Calculations on NbS$_{2}$Br$_{2}$ (No. 12) with r²SCAN yield an E$_{form}$ of -1.01 eV per atom. Calculations on ZrTe$_{4}$ (No. 124) with r2SCAN+rVV10 yield a density of 6.34 g/cm³, a ΔE vs. competing phases of 19 meV/atom, a cohesive energy (E$_{coh}$) of 3.86 eV per atom and an electronic density of states at the Fermi level N(E$_{F}$) of 0.24 per eV per atom. Calculations on MnFeCo$_{2}$Ni$_{2}$GaGe (No. 115) with r²SCAN yield an E$_{form}$ of -0.28 eV per atom. Calculations on TaNb$_{2}$N$_{3}$ (No. 187) (temperature: 300, doping: 20) with a constant relaxation time in r2SCAN with spin-orbit coupling yield a Seebeck coefficient at 300 K and an electron concentration of 10²⁰ cm⁻³ in the constant relaxation time approximation of -1 μV/K and a Seebeck coefficient at 300 K and a hole concentration of 10²⁰ cm⁻³ in the constant relaxation time approximation of 35 μV/K. Calculations on KY$_{2}$SbTe$_{2}$ (No. 164) with HSE yield a theoretical VBM–CBM gap of 0.75 eV. Calculations on LiAg$_{3}$PbTiO$_{6}$ (No. 5) with HSE yield a theoretical E$_{g}$ (direct) of 2.16 eV and a theoretical E$_{g}$ (with SOC) of 2.16 eV. Calculations on MgMn$_{2}$Si$_{4}$O$_{12}$ (No. 2) with r2SCAN+U+rVV10 yield a shear elastic modulus of 35 GPa and a Young's modulus of 89 GPa. With HSE, we obtain for Mg6CdZnO8 (Fm-3m) a theoretical E$_{g}$ (with SOC) of 3.48 eV, a density of 4.72 g/cm³ and a ΔE vs. competing phases of 74 meV/atom. With r²SCAN, we obtain for Sr$_{2}$CaB$_{2}$N$_{4}$ (No. 166) a magnetization M of 0.00 μB/atom. With HSE, we obtain for K$_{2}$Ti$_{2}$O$_{5}$ (No. 12) a theoretical VBM–CBM gap of 5.18 eV. With r²SCAN, we obtain for BaIr$_{2}$B$_{2}$ (No. 139) a bulk modulus K of 109 GPa. With an optimally tuned hybrid (PBE-based, with a spin-orbit correction), we obtain for BaCuSF (P4/nmm) a theoretical smallest vertical gap minus fundamental gap at the optimally tuned hybrid level of 0.00 eV. With r²SCAN, we obtain for Sc$_{7}$C$_{2}$O$_{6}$ (No. 225) a density of 4.00 g/cm³, a ΔE vs. competing phases of 22 meV/atom, a cohesive energy (E$_{coh}$) of 6.89 eV per atom and an electronic density of states at the Fermi level N(E$_{F}$) of 0.14 per eV per atom. With HSE, we obtain for Pa$_{2}$N$_{3}$F (No. 132) a theoretical VBM–CBM gap of 2.59 eV. Calculations on Li2Al2TiSi3O12 (P1) with HSE yield a theoretical E$_{g}$ (direct) of 4.97 eV. With r²SCAN, we obtain for Ac5Ni2Pd2In (P2/m) an atomic volume of 28.1 Å³ per atom. Calculations on Ni2RuRe3O11F (Amm2) with r²SCAN yield a shear elastic modulus of 87 GPa and a Young's modulus of 229 GPa. Calculations on Y$_{2}$CuO$_{4}$ (No. 64) with PET-OMat corrected by r2SCAN+U, by classical dynamics (remark: perhaps an upper limit) yield a base-10 logarithm of the oxygen tracer diffusivity D* (or its upper bound) at 1200 K and 2% vacancies on the O sublattice, by MD using a DFT-corrected machine-learning potential of -7.36 cm²/s. Calculations on LuMn$_{23}$Co$_{24}$ (No. 139) with r²SCAN yield an atomic volume of 11.7 Å³ per atom. Calculations on BaPbS$_{2}$ (No. 14) with r2SCAN+rVV10, without spin-orbit coupling, over all directions yield a CBM effective mass of 0.30 m₀. With r²SCAN, we obtain for AcP (No. 225) an atomic volume of 31.4 Å³ per atom. With r²SCAN, we obtain for W$_{4}$BeB$_{4}$ (No. 38) a density of 14.45 g/cm³, a ΔE vs. competing phases of 19 meV/atom, a cohesive energy (E$_{coh}$) of 7.07 eV per atom and an electronic density of states at the Fermi level N(E$_{F}$) of 0.35 per eV per atom. With r2SCAN+rVV10, we obtain for the α-PbO (001) surface a surface energy σ of 0.20 J/m². With r²SCAN, we obtain for Sr2LuGaSe5 (Cmc21) a density of 5.62 g/cm³, a ΔE vs. competing phases of 13 meV/atom and a cohesive energy (E$_{coh}$) of 4.45 eV per atom. Calculations on the VFeSn (100) surface (No. 216) with r²SCAN yield a surface energy σ of 1.53 J/m². Calculations on the Ba$_{2}$O(N$_{3}$)F (100) surface (No. 15) with band alignment in G0W0 (on r2SCAN's bands) (remark: about 1.1 eV less on a face of like energy) yield an ionisation energy of the most stable surface (G₀W₀) of 6.83 eV and an E$_{vac}$ − E$_{CBM}$ (G_0W_0) of 0.66 eV. With r²SCAN, we obtain for MgTaIrZn (No. 216) a density of 12.38 g/cm³ and a cohesive energy (E$_{coh}$) of 4.94 eV per atom. Calculations on Cd$_{2}$SiS$_{4}$ (No. 227) with r2SCAN+rVV10 yield an E$_{form}$ of -0.65 eV per atom. Calculations on Th$_{2}$MnIr$_{2}$ (No. 71) with r²SCAN yield a magnetization M of 0.00 μB/atom. Calculations on L12 Ni$_{3}$Ge (No. 221) with r²SCAN yield a bulk modulus K of 215 GPa. With HSEsol, we obtain for Ba$_{14}$Ag$_{13}$ZnSiSb$_{13}$ (No. 174) a density of 6.51 g/cm³ and a ΔE vs. competing phases of 13 meV/atom. Calculations on the CaHfGe$_{2}$Se$_{6}$ (0001) surface (No. 146) with r2SCAN+rVV10 yield a surface energy σ of 0.14 J/m².